2H-WSe2 in P63/mmc, Ta_W–O_Se complex, 2H polytype, at the measured lattice, charge -1, Cs symmetry, local vibrational mode: the highest of 4 by hybrid DFT (HSE06) -> harmonic wavenumber 531 cm^-1
clean Ru(0001), band of the skeletal bend at C bonded to two C, O and Ru (mixed with the skeletal bend at CH bonded to two C and Ru; the highest in wavenumber of 4 such; one mode per cell) at the reacting site after the step Cu(acac)2 → Cu(acac)* + acac*, supercell cross-section 1.0 nm² by r2SCAN+rVV10 (remark: such values missed their lab check in r2SCAN+rVV10; the product may have lower forms) -> harmonic wavenumber 593 cm^-1, ω_harm (D in place of H) 553 cm^-1
clean Mo(110), band of the umbrella of CH3 bonded to Mo and Si (mixed with the antisymmetric deformation of CH3 bonded to Mo and Si; 3 modes per cell) at the reacting site after the step SiHMe3 → SiMe3* + H*, supercell cross-section 1.1 nm² by r2SCAN+rVV10 (remark: such values missed their lab check in r2SCAN+rVV10; the product may have lower forms) -> intensity-weighted band centre (harmonic) 1335 cm^-1, ω_harm (D in place of H) 986 cm^-1
hydroxylated (101) face of α-cristobalite SiO2 with 4.9 OH nm⁻² present as single silanols, band of the bend of CH bonded to two C and Hf (mixed with the C-C stretch of CH bonded to two C and Hf; the 3rd highest in wavenumber of 6 such; 4 modes per cell) at the reacting site before the step O-Hf(C5H5)2Cl* + H2O → O-Hf(C5H5)2(OH)* + HCl (earlier: HfCp2Cl2 binds at O-H and loses Cl as HCl), supercell cross-section 1.6 nm² by DFT-PBEsol (remark: such values missed their lab check in r2SCAN+rVV10) -> intensity-weighted band centre (harmonic) 1050 cm^-1
Ir(111) with a (2×2) O adlayer at quarter-monolayer coverage in fcc hollows, gain peak (mostly the bend of CH bonded to two C and Ru; the higher in wavenumber of 2 such) in the infrared difference spectrum (after less before, reacting groups only, field normal to the surface, 20 cm-1 line width) of the step Ru(EtCp)2 → C14H17Ru* + H* (Ru(EtCp)2 dissociates at a C-H bond of an ethyl's CH3), supercell cross-section 1.0 nm² by r2SCAN+rVV10 (remark: such values missed their lab check in r2SCAN+rVV10; the product may have lower forms) -> harmonic wavenumber 1055 cm^-1
NH2/NH-terminated β-Si3N4(0001) (6.0 NH2 nm⁻², 6.0 NH nm⁻²), loss peak (mostly the bend of NH bonded to two Si) in the infrared difference spectrum (after less before, reacting groups only, field normal to the surface, 20 cm-1 line width) of the step N-H* + HfCl4 → N-HfCl3* + HCl, supercell cross-section 1.5 nm² by r2SCAN+rVV10 (remark: such values missed their lab check in r2SCAN+rVV10; the product may have lower forms) -> harmonic wavenumber 1229 cm^-1
a-InGaZnO4 (6.9 OH/nm²), band of the Ga-O stretch of O bonded to Ga and Mo (mixed with the Mo-O stretch of O bonded to Ga and Mo; one mode per cell) at the reacting site before the step O-MoO2Cl* + H2O → O-MoO2(OH)* + HCl (earlier: MoO2Cl2 binds at O-H and loses Cl as HCl), supercell cross-section 1.2 nm² by DFT-PBEsol (remark: such values missed their lab check in r2SCAN+rVV10; one small patch, and a learned potential made the glass; less sure, as it couples to atoms that were held) -> harmonic wavenumber 464 cm^-1
monoclinic HfO2 in P21/c, W_Hf–Si_Hf complex, charge +1, C1 symmetry, local vibrational mode: the 2nd highest of 2, mainly a stretch of O-Si by PBEsol at r2SCAN's lattice (remark: its lab check passed, but had no case like this) -> harmonic wavenumber 840 cm^-1
Ge(111) with each topmost Ge atom capped by a single H, band of the Ge-H stretch of GeH bonded to three Ge (5 modes per cell) at the reacting site before the step Ge-H* + MoO2Cl2 → Ge-MoO2Cl* + HCl, supercell cross-section 1.2 nm² by r2SCAN+rVV10 -> intensity-weighted band centre (harmonic) 2049 cm^-1, Morse-estimated fundamental ν01 1968 cm^-1, ω_harm (D in place of H) 1459 cm^-1
fluorinated monoclinic ZrO2(-111), with 18.0 F per nm², band of the Zr-F stretch of F bonded to two Zr (mixed with the antisymmetric Zr-F stretch of F bonded to three Zr; the higher in wavenumber of 2 such; 8 modes per cell), 1.3 nm² cell by rev-vdW-DF2 (remark: such values missed their lab check in r2SCAN+rVV10; less sure, as it couples to atoms that were held) -> intensity-weighted band centre (harmonic) 523 cm^-1
Si(111)–OH at 100% coverage of the Si atop sites, band of the antisymmetric deformation of CH3 bonded to Si (6 modes per cell) at the reacting site after the step O-H* + SiMe3(NMe2) → O-SiMe3* + HNMe2, supercell cross-section 1.2 nm² by r2SCAN+rVV10 (remark: an idealized termination; the product may have lower forms) -> intensity-weighted band centre (harmonic) 1460 cm^-1, ω_harm (D in place of H) 1053 cm^-1
zinc-blende InP in F-43m, Be on In's site next to P on In's site, charge 0, Cs symmetry, local vibrational mode: the 12th highest of 13 found about its light atoms, in a phonon gap by DFT (r2SCAN) (remark: its lab check passed, but had no case like this; further local modes may be missing) -> harmonic wavenumber 197 cm^-1
4H-SiC in P63mc, Mg on Si's site next to S on C's site, 4H polytype, charge 0, C3v symmetry, local vibrational mode: the 3rd highest of 3, mostly of atoms other than the defect's Mg, in a phonon gap by HSE06 at r2SCAN's lattice (remark: its lab check passed, but had no case like this) -> harmonic wavenumber 698 cm^-1
hydroxylated (0001) surface of α-Al2O3 at a bridging OH coverage of 15.3 nm⁻², band of the Al-O stretch of OH bonded to two Al and Hf (the higher in wavenumber of 2 such; one mode per cell) at the reacting site before the step O-H* + (O)2HfCl2* → (O)3HfCl* + HCl (earlier: HfCl4 binds at O-H and loses Cl as HCl, then the grafted group loses Cl as HCl to another O-H), supercell cross-section 1.4 nm² by r2SCAN+rVV10 (remark: such values missed their lab check in r2SCAN+rVV10; less sure, as it couples to atoms that were held) -> harmonic wavenumber 687 cm^-1
cubic GaAs, Be_Ga–As_Ga complex, charge 0, Cs symmetry, local vibrational mode: the highest of 3 by HSE06 at r2SCAN's lattice -> vibrational wavenumber in the harmonic approximation using a cell with 64 sites and a single k point 500 cm^-1
bare Rh(111), band of the Al-Cl stretch of Cl bonded to Al and Rh (one mode per cell) at the reacting site after the step AlCl3 → AlCl2* + Cl*, 1.0 nm² cell by r2SCAN+rVV10 (remark: such values missed their lab check in r2SCAN+rVV10; the product may have lower forms) -> harmonic wavenumber 379 cm^-1
clean Al(111), band of the antisymmetric C-H stretch of CH3 bonded to N (4 modes per cell) at the reacting site before the step SiMe3* → SiMe2* + Me* (earlier: SiMe3(NMe2) dissociates at its bond to NMe2), supercell cross-section 1.1 nm² by r2SCAN+rVV10 (remark: such values missed their lab check in r2SCAN+rVV10) -> intensity-weighted band centre (harmonic) 3055 cm^-1, Morse-estimated fundamental ν01 2920 cm^-1, ω_harm (D in place of H) 2263 cm^-1
clean β-Ga2O3(010) slab, band of the antisymmetric Mo-O stretch of O bonded to Ga and Mo (mixed with the Ga-O stretch of O bonded to Ga and Mo; one mode per cell) at the reacting site after the step MoO2Cl2 → MoO2Cl* + Cl*, supercell cross-section 1.4 nm² by r2SCAN+rVV10 (remark: such values missed their lab check in r2SCAN+rVV10; other bonds also changed, which the equation doesn't show; the product may have lower forms) -> harmonic wavenumber 830 cm^-1
clean W(110), gain peak (mostly the rock of CH3 bonded to N) in the infrared difference spectrum (after less before, reacting groups only, field normal to the surface, 20 cm-1 line width) of the step SiMe3(NMe2) → SiMe3* + NMe2*, supercell cross-section 1.1 nm² by r2SCAN+rVV10 (remark: such values missed their lab check in r2SCAN+rVV10; the product may have lower forms) -> harmonic wavenumber 1188 cm^-1
wurtzite BeO, H_i–B_Be complex, charge -4, C1 symmetry, local vibrational mode: the highest of 2, mainly a stretch of B-H by HSE06 at r2SCAN's lattice (remark: the structure may be metastable in r2SCAN) -> harmonic wavenumber 2878 cm^-1
wurtzite ZnO in P63mc, N on O's site next to Si on Zn's site, charge +1, Cs symmetry, local vibrational mode: the highest of 10, shared by the defect's N and Si by PBEsol at r2SCAN's lattice (remark: its lab check passed, but had no case like this) -> harmonic wavenumber 899 cm^-1
wurtzite GaN, Mn_Ga–Li_Ga complex, charge -2, Cs symmetry, local vibrational mode: the highest of 8, mostly of atoms other than the defect's Li by HSE06 at r2SCAN's lattice (remark: may lie within the host's longitudinal optical band) -> harmonic wavenumber 756 cm^-1
quartz-type GeO2, Si_Ge–Hf_Ge complex, charge 0, C1 symmetry, local vibrational mode: the highest of 9 by PBEsol at r2SCAN's lattice (remark: its lab check passed, but had no case like this; may lie within the host's longitudinal optical band) -> harmonic wavenumber 1016 cm^-1
zinc-blende SiGe in F-43m, interstitial F next to interstitial O, an ordered alloy, charge +1, Cs symmetry, local vibrational mode: the 2nd highest of 5, mainly a stretch of Si-F by DFT (r2SCAN) -> harmonic wavenumber 693 cm^-1, vibrational wavenumber in the harmonic approximation using a cell with 64 sites and a single k point 693 cm^-1, harmonic LVM frequency ω with one ³⁰Si instead of ²⁸Si at a distance of 1.61 Å from the defect O atom 685 cm^-1
(10-10) surface of AlN with one OH group bonded to each outermost aluminum and one hydrogen atom to each outermost nitrogen, band of the rock of CH3 bonded to Si (mixed with the antisymmetric Si-C stretch of CH3 bonded to Si; the lower in wavenumber of 2 such; 2 modes per cell) at the reacting site after the step O-H* + SiMe3(NMe2) → O-SiMe3* + HNMe2, supercell cross-section 0.9 nm² by r2SCAN+rVV10 (remark: the product may have lower forms) -> intensity-weighted band centre (harmonic) 749 cm^-1, ω_harm (D in place of H) 613 cm^-1
zinc-blende GaP in F-43m, interstitial H next to interstitial H, charge 0, D2d symmetry, local vibrational mode: the 2nd highest of 3, mainly a rattling of the whole H2 molecule, 2-fold degenerate by HSE06 at r2SCAN's lattice -> vibrational wavenumber in the harmonic approximation using a cell with 64 sites and a single k point 827 cm^-1
hydroxylated MgO(111), with 13.1 bridging OH per nm², band of the bend of OH bonded to three Mg (mixed with the bend of OH bonded to Hf and three Mg; the 3rd highest in wavenumber of 4 such; 3 modes per cell) at the reacting site after the step O-H* + Hf(NMe2)4 → O-Hf(NMe2)3* + HNMe2, supercell cross-section 0.9 nm² by r2SCAN+rVV10 (remark: such values missed their lab check in r2SCAN+rVV10; the product may have lower forms) -> intensity-weighted band centre (harmonic) 775 cm^-1, ω_harm (D in place of H) 580 cm^-1
ordered Hf0.5Zr0.5O2 in Pc, Y_Zr–N_O complex, polar orthorhombic phase, Hf and Zr in alternate (001) planes, charge 0, at a 3-fold site of O, C1 symmetry, local vibrational mode: the only one by PBEsol at r2SCAN's lattice (remark: its lab check passed, but had no case like this; may lie within the host's longitudinal optical band) -> harmonic wavenumber 820 cm^-1